1. bare CoSi2(111) slab whose topmost trilayer is Si–Co–Si, surface Co atom (bonded to 7 Si, and to S of the adsorbate; 0.2 Å below the adsorbate-free surface's top heavy atom) beside intact adsorbed SOCl2, surface concentration Γ = 0.91 nm⁻²: r2SCAN ΔSCF on r2SCAN+rVV10 geometries (remark: its lab check passed, but had no case like this; at best metastable, as a reacted form is lower) cobalt 2p3/2 core-electron binding energy shift (ΔCEBE) from the same level in the substrate 0.12 eV, initial-state contribution to the Co 2p3/2 core-level shift relative to the substrate peak 0.33 eV, relaxation contribution to the Co 2p3/2 chemical shift with respect to the substrate peak -0.21 eV
2. bare Co(0001), surface Co atom (bonded to 9 Co, and to Al of the adsorbate; level with the adsorbate-free surface's top heavy atom; one of 3 alike) beside reacted AlMe2Cl (split into CH3Al (on Co), CH3 (on Co) and Cl (on Co)), coverage 1.19 per nm²: r2SCAN ΔSCF on r2SCAN+rVV10 geometries (remark: its lab check passed, but had no case like this; other products may be lower; about the mean of a spin-split line) cobalt 2p3/2 core-electron binding energy shift (ΔCEBE) from the same level in the substrate -0.04 eV, initial-state contribution to the Co 2p3/2 core-level shift relative to the substrate peak -0.10 eV, relaxation contribution to the Co 2p3/2 chemical shift with respect to the substrate peak 0.06 eV
3. (101) surface of α-cristobalite SiO2 with a single-silanol density of 4.9 nm⁻², Co atom (in a molecule with no bond to the surface; bonded to 7 C) of intact adsorbed CoCp(CO)2, surface concentration Γ = 0.61 nm⁻²: r2SCAN ΔSCF on r2SCAN+rVV10 geometries (remark: not checked against measurements; less sure for a transition metal in a compound) core-level Co 2p3/2 binding-energy shift (relative to Co bonded to 7 C in gaseous CoCp(CO)2) 0.38 eV, initial-state part of the Co 2p3/2 shift (relative to Co bonded to 7 C in gaseous CoCp(CO)2) 1.10 eV, final-state (screening) part of the Co 2p3/2 shift (relative to Co bonded to 7 C in gaseous CoCp(CO)2) -0.72 eV
4. Ir(111) with one fcc-bound O atom per four top-layer Ir atoms (2×2 periodicity), Co atom (bonded to H, 5 C and Co) of intact adsorbed dicobalt hexacarbonyl tert-butylacetylene, surface concentration Γ = 0.98 nm⁻²: PBEsol ΔSCF on r2SCAN+rVV10 geometries (remark: not checked against measurements; at best metastable, as a reacted form is lower; less sure for a transition metal in a compound) core-level Co 2p3/2 binding-energy shift (relative to Co bonded to 5 C and Co in gaseous CCTBA, after adding the adsorbate-free surface's work function) -0.77 eV
5. Ru(0001), with a quarter layer of O in hcp hollows (2×2), Co atom (bonded to 10 C) of intact adsorbed CoCp2, coverage 0.99 per nm²: r2SCAN ΔSCF on r2SCAN+rVV10 geometries (remark: not checked against measurements; less sure for a transition metal in a compound) core-level Co 2p3/2 binding-energy shift (relative to Co bonded to 7 C in gaseous CoCp(CO)2, after adding the adsorbate-free surface's work function) -1.74 eV, initial-state part of the Co 2p3/2 shift (relative to Co bonded to 7 C in gaseous CoCp(CO)2, after adding the adsorbate-free surface's work function) 1.74 eV, final-state (screening) part of the Co 2p3/2 shift (relative to Co bonded to 7 C in gaseous CoCp(CO)2, after adding the adsorbate-free surface's work function) -3.48 eV